NaLiPu2S4 (Cmcm) by DFT (r2SCAN) -> electron m* (∥ a) 18 m_e, conduction-band effective mass along b 28 m_e, electron effective mass along the c axis 46 m_e
Rb4CePm3S8 (R-3m) by r2SCAN+rVV10 -> electron effective mass in the ab plane 0.61 m_e, electron effective mass along the c axis 0.75 m_e
K2Rh2GeO6 (C2/m) by DFT (r2SCAN) -> electron effective mass in a direction tilted 14 degrees from the a axis 2.2 m_e, conduction-band effective mass along b 4.1 m_e, electron effective mass m_e* at 14° from the (001) normal 5.4 m_e
C8H8N2Se (P21/c) by r2SCAN+rVV10 -> electron effective mass at 16° from the normal to the bc plane 3.0 m_e, electron effective mass at 16° from the c axis 12 m_e, conduction-band effective mass along b 17 m_e
Ho2Cu2O5 (Pna21) by DFT (r2SCAN) -> conduction-band effective mass along b 5.2 m_e, electron m* (∥ a) 8.5 m_e
GaSbO4 (gallium antimonate) (Cmmm) by DFT (r2SCAN) -> electron effective mass along the c axis 0.22 m_e, electron m* (∥ a) 0.23 m_e, conduction-band effective mass along b 0.30 m_e
C4H4Li2O6 (dilithium tartrate) (P21/c) by r2SCAN+rVV10 -> electron effective mass at 8° from the normal to the bc plane 1.0 m_e, electron effective mass at 8° from the c axis 2.0 m_e, conduction-band effective mass along b 6.2 m_e
Cm2TeS2 (P-3m1) by r2SCAN+rVV10 -> electron effective mass in the ab plane 1.6 m_e, electron effective mass along the c axis 1.3 m_e
SrVH2O (I4/mcm) by DFT (r2SCAN) -> electron effective mass in the ab plane 1.9 m_e, electron effective mass along the c axis 2.4 m_e
SrPt(SO4)2 (C2/m) by DFT (r2SCAN) -> conduction-band effective mass along b 0.86 m_e
Cs2AmBr6 (P-3m1) by r2SCAN+rVV10 -> electron effective mass in the ab plane 2.3 m_e, electron effective mass along the c axis 18 m_e
NaLiTeCl6 (P-31c) by r2SCAN+rVV10 -> electron effective mass in the ab plane 8.5 m_e, electron effective mass along the c axis 4.5 m_e
LiBr·H2O (Cmcm) by DFT (r2SCAN) -> conduction-band effective mass along b 0.37 m_e, electron effective mass along the c axis 0.39 m_e, electron m* (∥ a) 0.47 m_e
Rb2Mg2InCl7 (I4/mmm) by r2SCAN+rVV10 -> electron effective mass in the ab plane 0.68 m_e, electron effective mass along the c axis 1.8 m_e
CsK2Sc(PO4)2 (P-3m1) by DFT (r2SCAN) -> electron effective mass in the ab plane 1.3 m_e, electron effective mass along the c axis 4.6 m_e
Sr2HgP2 (Cmc21) by r2SCAN+rVV10 -> conduction-band effective mass along b 0.16 m_e, electron effective mass along the c axis 0.20 m_e, electron m* (∥ a) 0.22 m_e
Bi4SnS7 (Cm) by r2SCAN+rVV10 -> conduction-band effective mass along b 0.21 m_e, electron effective mass in a direction tilted 2 degrees from the a axis 0.28 m_e, electron effective mass m_e* at 2° from the (001) normal 1.1 m_e
ScIn2CrS6 (R3) by DFT (r2SCAN) -> electron effective mass in the ab plane 1.6 m_e, electron effective mass along the c axis 1.3 m_e
PbBi2CdO6 (R3) by DFT (r2SCAN) -> electron effective mass in the ab plane 4.7 m_e, electron effective mass along the c axis 1.4 m_e
BaPu2Cl8 (P-1) by r2SCAN+rVV10 -> electron effective mass m_e* at 16° to [111] 30 m_e
zincospiroffite (Zn2Te3O8) by DFT (r2SCAN) -> electron effective mass m_e* at 12° to [10−1] 0.77 m_e, electron effective mass m_e* at 16° to [101] 3.5 m_e, conduction-band effective mass along b 3.9 m_e
CsSn2VF8 (P-1) by r2SCAN+U -> electron effective mass m_e* at 9° to [1−1−1] 34 m_e, electron effective mass m_e* at 5° to [1−11] 40 m_e
PbAcO2Br (I4mm) by r2SCAN+rVV10 -> electron effective mass in the ab plane 0.31 m_e, electron effective mass along the c axis 3.0 m_e
NaLi4AuO4 (C2/m) by DFT (r2SCAN) -> electron effective mass m_e* at 5° to [101] 0.84 m_e, conduction-band effective mass along b 0.89 m_e, electron effective mass m_e* at 5° to [10−1] 7.0 m_e